Calculated properties

r²SCAN predicts that KNbS3 [R3m, rhombohedral] has a hole mass (harmonic mean over directions) of 0.664 m_e, an elastic constant C11 of 88.03 GPa, an elastic constant C12 of 37.55 GPa, an elastic constant C13 of 27.11 GPa and an elastic constant C33 of 71.56 GPa.
GFN1-xTB (tight binding) gives PbSi2N4 [P21/m] a bulk modulus of 104 GPa.
LDA predicts that B2NP [P-6m2, hexagonal] has a volume of 11.8 Å³/atom.
GGA-PBEsol gives InAgO [Cmme, orthorhombic] a density of 7.352 g/cm³, a mean distance to the nearest neighbour of 2.150 Å, a lattice constant a of 6.761 Å, a lattice constant b of 8.662 Å, a lattice constant c of 3.683 Å and a mean distance from the Ag site to its 2 nearest neighbours of 2.103 Å.
GGA-PBEsol gives Cd4SSeTe2 [Pm, monoclinic] a lattice constant a of 7.208 Å, a lattice constant b of 4.401 Å, a lattice constant c of 7.620 Å, a density of 5.605 g/cm³, a mean distance to the nearest neighbour of 2.628 Å and a β of the conventional cell of 90.02 °.
WC gives NbSbBr [P3m1, trigonal] (+0.5% equibiaxial strain in (0001)) a calculated band gap of 0.00 eV.
GGA-PBEsol gives HgSe2 [Pa-3, cubic] a density of 7.902 g/cm³, a mean distance to the nearest neighbour of 2.522 Å, a lattice constant a of 6.705 Å and a mean distance from the Hg site to its 6 nearest neighbours of 2.839 Å.
B3LYP predicts that Cd2STe [P3m1] (+1.5% biaxial strain in the (0001) plane) has a calculated band gap of 1.31 eV.
Experiment gives unstrained HfO2 (phase not stated) a smallest direct gap of 5.9 eV. HSE06@PBE predicts that HfO2 [P-3m1] (+5.4% shear strain between [11-20] and [0001]) has a calculated smallest direct gap of 6.696 eV.
PET-OMat-S (machine-learned potential) gives Fe2Pt3Pd3 [P4mm] (remark: without LO-TO splitting) a top optical phonon of 204 cm-1.
GGA-PBEsol gives Cs2PbSnBr6 [Fm-3m, cubic] a calculated band gap of 0.75 eV.
MACE-MPA-0 (machine-learned potential) gives W2Mo2Ge3Si5 [Pm, monoclinic] a shear modulus (Hill average) of 165.1 GPa and a Young's modulus (Hill average) of 398.5 GPa.
GGA-PBEsol predicts that TiF3 [R-3c, rhombohedral] (fixed InF3 cell) has a mean distance to the nearest neighbour of 1.971 Å and a mean distance from the Ti site to its 6 nearest neighbours of 1.971 Å.
Measurements on TiO2 (P42/mnm) find a static permittivity of 100 (rutile, static). GGA-PBEsol gives rutile TiO2 a static permittivity of 445.2.
GGA-PBE gives Mn2Ni5 [Immm, orthorhombic] a calculated band gap of 0.00 eV.
WC predicts that ordered Cd0.5Hg0.5S [R3m, rhombohedral] (+1% axial strain in the [11-20] direction) (remark: without LO-TO splitting) has a top optical phonon of 310 cm-1.
GGA-PBE predicts that hexagonal close-packed Zr (+1.5% equibiaxial strain in (10-10)) (remark: without LO-TO splitting) has a top optical phonon of 138 cm-1.
rev-vdW-DF2 predicts that WMo3Te8 [Pmm2] (+2% uniaxial strain along [001]) has a volume of 25.7 Å³/atom.
PET-OMat-S (machine-learned potential) predicts that Ag4VO4 [I-4, tetragonal] (-0.5% equibiaxial strain in (100)) has a volume of 15.3 Å³/atom.
HSE gives Li2VSe2 [P-4m2] (spins ferromagnetic) a largest spin moment on one atom of 2.609 μB.
HSE06@PBE predicts that Sr2HfSnO6 [I4/m, tetragonal] has a calculated smallest direct gap of 6.370 eV.
MS2 predicts that ScAlP2 [P3m1, trigonal] has a mean electron mass of 0.82 m_e.
GGA-PBEsol gives Ti4CN3 [R-3m, rhombohedral] (-1.5% equibiaxial strain in (0001)) a volume of 9.3 Å³/atom.
r²SCAN predicts that InGaO3 [R3c, rhombohedral] (-0.8% equibiaxial strain in (11-20)) has a strain normal to the (11-20) plane of 0.627 %.
PET-OMAD-S (machine-learned potential) gives ordered Mg0.5Zn0.5Te [R3m, rhombohedral] an energy of formation of -0.59 eV/atom.
MACE-MPA-0 (machine-learned potential) gives InGaNSb [P3m1, trigonal] (+1% equibiaxial strain in (0001)) an energy relative to the unstrained cell of 1.218 meV/atom and a mean in-plane stress, positive in tension of 0.874 GPa.
PBE+D3(BJ) gives ordered Cd0.75Zn0.25S [Cm, monoclinic] a calculated band gap of 1.27 eV.
GGA-PBE gives Dy3CrPt2Sb3 [I41md, tetragonal] a lattice constant a of 4.176 Å and a lattice constant c of 49.58 Å.
LDA gives BaCuTeF [P4/nmm, tetragonal] (remark: doubtful) a static permittivity of 13.3.
r²SCAN gives rutile FeF2 (under biaxial strain of +2% in the (001) plane, other dimensions fixed) a longest distance from Fe to its first shell of neighbours of 2.144 Å.
GGA-PBEsol predicts that pyrochlore Lu2Ti2O7 [Fd-3m, cubic] (-2% equibiaxial strain in (001)) has a volume of 10.8 Å³/atom.
GGA-PBEsol predicts that Sr2HfRuO6 [I4/m, tetragonal] has a volume of 12.7 Å³/atom.